Simulation summary

molybdenum zirconium titanium nitride (MoZrTiN3) (space group I4mm) was studied in DFT-PBEsol, where its heat of formation equals -1.38 eV/atom. LaAuGa intermetallic (space group P63/mmc) was studied in DFT-PBEsol, where its heat of formation equals -0.78 eV/atom. Within DFT-PBEsol, ordered Mg0.5Zn0.5Se (space group P63mc) is found to have a heat of formation of -0.92 eV/atom. 3C-silicon carbide (space group F-43m) was studied in DFT-PBE, where its heat of formation equals -0.27 eV/atom. Experimentally, it has a formation enthalpy of -65.3 kJ/mol (β, cubic, 298 K). niobium tantalum carbide (NbTa2C3) (space group P-3m1) was studied in DFT (r2SCAN), where its heat of formation equals -0.73 eV/atom. Within DFT-PBEsol, WMoC (space group I-4m2) is found to have a heat of formation of -0.10 eV/atom. Within DFT (r2SCAN), Hf2CO (space group R3m) is found to have a heat of formation of -1.55 eV/atom. Within DFT (r2SCAN), ordered Sn0.25Si0.75 (space group P3m1) is found to have a heat of formation of 0.16 eV/atom.